DFT results

spin-polarised G0W0 from r2SCAN run on KMnS2 (C2/c), start: r²SCAN finished: margin from the conduction edge up to the lowest empty d level by G0W0 from r2SCAN = 0.00 eV